Computed values

Au$_2$SnSb (space group R3m)
functional: MACE-MPA-0 (machine-learned potential)
average volume per atom: 24.5 A^3/atom

pyrite-type rhodium dioxide (110) surface, 3.4 Å thick film
functional: r2SCAN meta-GGA
WF: 5.50 eV

LaRhSb2, (100) film, about 13 Å thick (on the ordered crystal's own axes), with Lu for the outermost La
functional: HSE06 hybrid DFT
average DOS within approximately ±0.2 eV of the Fermi level: 0.522 states/eV per atom

CsScCdCl$_6$ (space group P312), neutral Cd antisite on the Cl site (CdCl), calculated in a cell of 27 atoms
functional: DFT (PBEsol)
net magnetic moment of the simulation cell (spin only): 1 Bohr magnetons
maximum atom-resolved spin moment: 0.171 Bohr magnetons

MgBi$_2$O$_6$ (001) surface (space group P4$_2$/mnm), 14.7 Å thick film
functional: r2SCAN meta-GGA
ionization energy: 6.90 eV

BaRuAs (space group P4/nmm)
functional: r2SCAN meta-GGA
bulk modulus: 32 GPa

Mg$_2$InSbO$_6$ (space group R3), substitutional Bi on the Sb site (BiSb), 25% Bi substitution
functional: r2SCAN meta-GGA
calculated largest spacing between adjacent energy levels near the Fermi level: 2.459 eV
calculated gap between the highest occupied and lowest unoccupied levels: 2.459 eV

Cu2MnSiS4 (space group Pmn21)
functional: DFT-LDA
calculated largest spacing between adjacent energy levels near the Fermi level: 0.689 eV
calculated gap between the highest occupied and lowest unoccupied levels: 0.689 eV

CoPt$_8$ (space group I4/mmm)
functional: HSE06 hybrid DFT
calculated band gap: 0.00 eV

YSc4CuS8 (space group R3m), neutral S vacancy (next to 4 Sc), 28-atom cell
functional: SCAN+rVV10
calculated largest spacing between adjacent energy levels near the Fermi level: 0.847 eV
calculated gap between the highest occupied and lowest unoccupied levels: 0.286 eV

HgPtCl$_6$ (space group C2/m), freestanding sheet, thickness of 2 layers
functional: r2SCAN meta-GGA
conduction band minimum below the vacuum level: 5.41 eV

VMo$_2$CrO$_6$ (space group R3), substitutional W on the Cr site (W$_{\mathrm{Cr}}$), 1-in-4 replacement
functional: DFT (PBEsol)
lattice constant a: 4.621 Å
c: 15.82 Å
average distance from the dopant site to its 6 nearest neighbors: 2.053 Å
ΔV/V (per-atom volumes): 1.304 %

ordered ScSe$_{0.25}$S$_{0.75}$ (space group Pm-3m), substitutional Hf on the Sc site (HfSc) (next to 6 S), 1-in-16 replacement
functional: DFT (PBEsol)
remark: doubtful
substitution energy E$_{sub}$: 1.37 eV

Hf6SnC (space group R-3), (11-20) surface, 4.2 Å film
functional: DFT (PBEsol)
γ$_{surf}$: 2.04 J/m^2

Fr$_2$MoAgBr$_6$ (space group Fm-3m), substitutional Rb on the Fr site (RbFr), 1-in-8 replacement
functional: r2SCAN meta-GGA
net magnetic moment of the simulation cell (spin only): 12 Bohr magnetons
maximum atom-resolved spin moment: 2.532 Bohr magnetons

Cu8Sb, (110) film, about 11 Å thick, with Au for the outermost Cu
functional: DFT-LDA
remark: doubtful
average DOS within approximately ±0.2 eV of the Fermi level: 0.321 states/eV per atom

MnPd$_3$Al$_4$ (110) surface (space group P4/mmm), 10.5 Å thick film
functional: HSE06 hybrid DFT
calculated band gap: 0.00 eV

ordered K$_{0.8}$Na$_{0.2}$At (11-20) surface (space group R-3m), 5.0 Å thick film
functional: r2SCAN+rVV10
calculated direct gap E$_g$,dir: 3.625 eV

YNi$_4$Ga$_2$Al (11-20) surface (space group R-3m), 10.0 Å thick film
functional: r2SCAN meta-GGA
mean nearest-neighbour distance: 2.422 Å
geometric slab thickness excluding atomic radii: 8.154 Å
minimum nearest-neighbour distance: 2.298 Å

ordered Zr$_{0.5}$Ti$_{0.5}$N (space group P-3m1), neutral Ti antisite on the Zr site (TiZr) (site 2 of 2), 48-atom supercell, elemental reference states
functional: DFT (PBEsol)
formation energy E$_f$: 0.13 eV

Ni$_3$Sn$_4$ (space group R-3m)
functional: BEEF-vdW
average DOS within approximately ±0.2 eV of the Fermi level: 0.385 states/eV per atom

ordered In$_{0.75}$Ga$_{0.25}$Se (space group P3m1), substitutional I on the Se site (ISe) (site 2 of 4), 6.25% I substitution
functional: r2SCAN+D3(BJ)
lattice constant a: 3.978 Å
c: 16.80 Å
average distance from the dopant site to its 3 nearest neighbors: 2.959 Å
ΔV/V (per-atom volumes): 1.814 %

MgAl2O4 (space group Cmcm), Nb substituting for Mg, 1 in 10
functional: MACE-MPA-0 (machine-learned potential)
remark: doubtful
substitution energy E$_{sub}$: 4.20 eV

Zn2SnS4 (space group P-42m)
functional: PET-MAD-S 1.6 (machine-learned potential)
bulk modulus: 49 GPa